DFT results

Task: estimate the PBE0 result for ilmenite-type NiO$_3$Ti (on the r2SCAN+U structure).
Answer: calculated band-gap energy 5.06 eV